Calculated properties

r²SCAN gives YMg2Zn10 intermetallic (space group Fmmm) an average Bader volume of Y of 17.0 Å^3, an average Bader volume of Mg of 6.0 Å^3 and an average Bader volume of Zn of 18.3 Å^3.

r2SCAN + spin-orbit coupling predicts that AgBr4Cl (space group P-1) has a valence-band spin splitting Δv of 0.00 meV, a valence-band spin-splitting constant of 0.00 eV Å, a spin-orbit-induced spin splitting in the conduction band of 0.00 meV and a spin-splitting coefficient αCB of 0.00 eV Å.

r2SCAN+rVV10 gives TlScGeSe3 (space group P21/m) an E_hull of 11 meV per atom, a cohesive energy of 4.16 eV per atom, a ρ of 5.81 g/cm^3 and an E_form (SOC) of -1.015 eV per atom.

r²SCAN predicts that YMoON2 (space group P1) has a dNN(Mo–N) of 1.82 Å, a dNN(Mo–O) of 2.08 Å and a dNN(Y–O) of 2.22 Å.

r²SCAN predicts that Co3Ni2Pt2 intermetallic (space group C2/m) has a free-carrier plasma frequency of 5.15 eV, an RMS Fermi velocity of 3.81 ×10⁵ m/s, a λ × ρ0 of 9.47 ×10⁻¹⁶ Ω m², a smallest principal plasma frequency of 4.93 eV, a maximum plasma energy ħω_p of 5.51 eV and a ρλ product along the best axis of 8.47 ×10⁻¹⁶ Ω m².

r²SCAN gives TiAu4Al intermetallic (space group C2/m) a Ti 3d orbital occupancy per atom of 2.9, a centre of gravity of the occupied Ti 3d states with respect to the Fermi energy of -2.43 eV, an Au 5d orbital occupancy per atom of 9.6, a centre of gravity of the occupied Au 5d states with respect to the Fermi energy of -5.35 eV, an Al 3p orbital occupancy per atom of 2.5 and a centre of gravity of the occupied Al 3p states with respect to the Fermi energy of -4.67 eV.

r2SCAN+U gives WSi2O6 (space group C2/c) a mean local plus induced spin moment per W atom of 2 μB.

HSE predicts that PbCd3(CO3)4 (space group R32) has a theoretical band gap of 5.25 eV.

r²SCAN gives Zr6Pd7Al16 intermetallic (space group Fm-3m) an average Bader volume of Zr of 16.8 Å^3, an average Bader volume of Pd of 29.7 Å^3 and an average Bader volume of Al of 10.3 Å^3.

r2SCAN+U predicts that the silver copper fluoride AgCuF3 (space group C2/c) has a largest sphere-integrated spin magnetic moment of 0.79 μB and an altermagnetic stabilisation energy, min E_other − min EAM of -5.7 meV per magnetic atom.

r²SCAN predicts that Zr2ZnAl2 intermetallic (space group C2/m) has an average Bader volume of Zr of 17.1 Å^3, an average Bader volume of Zn of 22.6 Å^3 and an average Bader volume of Al of 17.9 Å^3.

r²SCAN predicts that NbInSb (space group Fddd) has an ε2^inter(3 eV) of 23 and an ε2^inter(5 eV) of 13.

r2SCAN+rVV10 predicts that Tl2CaCl3F (space group Immm) has a formation enthalpy of -2.15 eV per atom.

r2SCAN+rVV10 shifted to the HSE06 gap predicts that the rubidium scandium chloride RbSc2Cl6 (space group C2/m) has a n(0) of 1.86, an electronic dielectric constant of 3.46, a refractive index at 589 nm of 1.88, a Δn(λ → ∞) of 0.420, a birefringence value (Δn) at λ = 589 nm of 0.491 and an E_onset (direct absorption, α = 1/μm) of 1.72 eV.

r²SCAN predicts that Sc6GeSe2S3 (space group C2/m) has an ε2^inter(3 eV) of 7.4 and an ε2^inter(5 eV) of 6.6.

r²SCAN predicts that the rubidium molybdenum sulfide Rb2Mo9S11 (space group R-3c) has an ε2^inter(0.5 eV) of 9.7, an ε2^inter(0.75 eV) of 6.4, an ε2^inter(1 eV) of 4.7, an ε2^inter(1.25 eV) of 5.7, an ε2^inter(1.5 eV) of 3.6 and an ε2^inter(2 eV) of 6.3.

r²SCAN predicts that SrSO4 (space group I41/a) has a second-order elastic constant C11 of 147 GPa, a second-order elastic constant C12 of 57.8 GPa, a second-order elastic constant C13 of 53.6 GPa, a second-order elastic constant C33 of 116 GPa, a second-order elastic constant C44 of 32.5 GPa and a second-order elastic constant C66 of 28.2 GPa.

r²SCAN gives Y3Rh4Sn4 intermetallic (space group Immm) a colour parameter L* of 74, a CIELAB a* of 1, a b* value of 8 and a metric chroma C*ab of 8.

r²SCAN gives Zr10AuBi6 (space group P-31m) a Zr 4d orbital occupancy per atom of 3.2, a centre of gravity of the occupied Zr 4d states with respect to the Fermi energy of -1.91 eV, an Au 5d orbital occupancy per atom of 9.4, a centre of gravity of the occupied Au 5d states with respect to the Fermi energy of -5.49 eV, a Bi 6s orbital occupancy per atom of 1.6 and a centre of gravity of the occupied Bi 6s states with respect to the Fermi energy of -11.92 eV.

r2SCAN+U shifted to the HSE06 gap gives FeSb(P2O7)2 (space group Pna21) a real part of the refractive index for E ∥ a at 589 nm of 1.70, a n (E ∥ b, λ = 589 nm) of 1.71 and an index of refraction for c-polarized light (589 nm) of 1.71.

r²SCAN gives the lanthanum rhodium oxide La3RhO6 (space group R-3) a VB1–VB2 splitting of 0.00 eV.

r²SCAN gives ordered ScAs0.25P0.75 (space group Cmmm) an ε2^inter(3 eV) of 11 and an ε2^inter(5 eV) of 11.

r²SCAN gives SrLa4N5 (space group Immm) a resistivity × MFP, worst axis of 62.0 ×10⁻¹⁶ Ω m² and a spin polarization of the current of -92 %.

r²SCAN predicts that LaRhGa intermetallic (space group P4/nmm) has an unscreened intraband plasma energy of 3.54 eV, a smallest eigenvalue of the unscreened plasma frequency tensor of 3.35 eV, an energy of the lowest-lying plasmon of 12.49 eV, a solar absorptance αs (opaque) of 46 %, a daylight transmission at 10 nm thickness of 24 % and a spectral extent of optical hyperbolicity of 0.00 eV.